First-principles data

Compound & Space group & System & Method & Remark & Result & observed \\
\hline
Sc12Co6Bi & Im-3 & - & r2SCAN & - & mass per unit volume 5.01 g cm⁻³; formation energy ΔEcp relative to the most competing phases 38 meV/atom; crystal binding energy relative to isolated atoms 4.42 eV per atom; D(EF) 0.38 per eV per atom & - \\
ordered CdTe₀.₅S₀.₅ & P3m1 & - & HSE06 & - & calculated electronic band gap 0.9 eV & - \\
KY₆O₆ (potassium yttrium oxide) & I4/mmm & - & r²SCAN+rVV10 & - & bulk elastic modulus 42 GPa & - \\
AsB₂P & I4̄2d & - & r²SCAN+rVV10 & - & volume 13 Å3/atom & - \\
BaCN2 & Pa-3 & - & r²SCAN+rVV10 & - & mass per unit volume 3.97 g cm⁻³; formation energy ΔEcp relative to the most competing phases 24 meV/atom; crystal binding energy relative to isolated atoms 5.85 eV per atom & BaCN2 (orthorhombic, Pn21a or Pnma): density = 3.11 g/cm³ (single crystal, X-ray density, X-ray diffraction) \\
ZrSn₂N₄ (zirconium tin nitride) & Imma & (121) surface & r²SCAN+rVV10 & - & E_surf 1.8 J/m^2 & - \\
Ca₄ScGa₃O₁₀ (calcium scandium gallium oxide) & P2₁/c & - & HSE06 & - & calculated smallest valence-to-conduction band separation at the same k-point 4.15 eV; mass per unit volume 4.21 g cm⁻³; formation energy ΔEcp relative to the most competing phases 22 meV/atom & - \\
KNaBaCu4O8 & P21/m & - & r²SCAN+U & - & bulk elastic modulus 57 GPa & - \\
LaAuPb3 & I4mm & - & r2SCAN & - & E_f -0.3 eV per atom & - \\
AcBi₈O₄₈Sc₇Sr₁₆ & P1̄ & - & r2SCAN & - & magnetic moment 0.0 μB per atom & - \\
Cu₃Mg₂O₆Sb & P6₃22 & ISPIN = 1 & r2SCAN & - & volume 12 Å3/atom & - \\
LiSbO2 & C2/c & - & G0W0 with spin-orbit coupling & - & calculated electronic band gap 3.6 eV & - \\
NiSn₂Sb (nickel tin antimonide) & I4̄2d & - & r²SCAN+rVV10 & - & volume 24 Å3/atom & - \\
F₅RbSi & P2₁2₁2₁ & - & r²SCAN+rVV10 & - & magnetic moment 0.0 μB per atom & - \\
AsLa₃S₂ & I4/mmm & - & a learned potential, quasi-harmonic to first order, on a structure that the potential relaxed and DFT didn't & - & average linear thermal expansion coefficient at 300 K (machine-learning potential) 9.3 ppm/K; average linear CTE (300–1000 K, MLIP) 9.7 ppm/K; Grüneisen parameter γ at 300 K (MLIP) 1.57; constant-volume temperature derivative of pressure at 300 K from a machine-learned force field 2.35 MPa/K; lattice thermal expansion coefficient (1/a)(da/dT) at 300 K with an ML potential 9.5 ppm/K; αb (300 K, MLIP) 9.5 ppm/K & - \\
Fe-Pd compound FePd₈ & Immm & - & r2SCAN & - & modulus of rigidity (G) 62 GPa; tensile modulus 168 GPa & - \\
Ni₁₄GaSb (nickel gallium antimonide) & P4/mmm & - & r2SCAN & - & minimum swap energy ΔE_swap over pairs of unlike atoms -0.07 eV & - \\
Zr₁₃Nb₃N₁₆ (zirconium niobium nitride) & P6̄m2 & - & r2SCAN & - & magnetic moment 0.0 μB per atom & - \\
Nb2Co3Al & P63/mmc & (10-12) surface & r2SCAN & - & work function Φ 3.9 eV & - \\
Sr₃Nd₄O₉ (strontium neodymium oxide) & C2/m & - & r²SCANh & - & mass per unit volume 6.14 g cm⁻³ & - \\
AcAlCoLaO₆ & F4̄3m & - & r2SCAN & - & magnetic moment 0.0 μB per atom & - \\
Sc₁₀RuSn₅N (scandium ruthenium tin nitride) & Cm & - & r2SCAN & the magnetic order is undecided & magnetic moment 0.0 μB per atom & - \\
Sc-Ru-Rh-Al compound Sc₂Ru₃RhAl₄ & P4mm & - & r2SCAN & - & bulk elastic modulus 164 GPa & - \\
Pb2Y2O7 & Fd-3m & (111) surface & r2SCAN & may be polar & E_surf 1.0 J/m^2 & - \\
Mn4VN5 & I4/mmm & - & r2SCAN & - & bulk elastic modulus 229 GPa & - \\
RuAsP & P212121 & - & r2SCAN & - & volume 16 Å3/atom & - \\
BaSr₃Ti₄O₁₂ (barium strontium titanium oxide) & I4mm & - & HSE06 & - & magnetic moment 0.0 μB per atom & - \\
Co₇Ge₂ (cobalt germanide) & C2/m & - & r2SCAN & - & magnetic moment 1.2 μB per atom & - \\
Rb₂RuBr₆ (rubidium ruthenium bromide) & Fm3̄m & - & r²SCAN+rVV10 & - & bulk elastic modulus 18 GPa & - \\
BrNbSe₃ & C2/m & - & r²SCAN+rVV10 & - & mass per unit volume 5.09 g cm⁻³; formation energy ΔEcp relative to the most competing phases 52 meV/atom; crystal binding energy relative to isolated atoms 4.00 eV per atom & - \\
V₅S₈ (vanadium sulfide) & P6₃/mmc & (101̄1) surface & r2SCAN & - & E_surf 0.8 J/m^2 & - \\
Ni₂₀Ga₃B₆ (nickel gallium boride) & Fm3̄m & - & r2SCAN & - & mass per unit volume 8.56 g cm⁻³; formation energy ΔEcp relative to the most competing phases -17 meV/atom; crystal binding energy relative to isolated atoms 5.08 eV per atom; D(EF) 0.44 per eV per atom & - \\